Computed values

* Sb2Ti8Zn (No. 12): DFT-LDA near-Fermi-level density of states (DOS, window half-width ≈ 0.4 eV) 1.166 states/eV per atom
* CoGe2La2 (No. 12), neutral La monovacancy (11-fold site), cell size N_atoms = 30: DFT (r2SCAN) average nearest-neighbor outward relaxation at the defect site 0.050 Å, maximum change in position of a host atom 0.201 Å